Computed values

Q: What does DFT-r2SCAN give for Mg on the Al site at the Σ3 (112)[11̄0] symmetric tilt grain boundary of CsCl-type NiAl (1.24 solute atoms per nm²) (remark: not checked against measurements)?
A: The E_seg at the most stable site vs. the same site type in bulk NiAl (negative if bound) is -0.11 eV.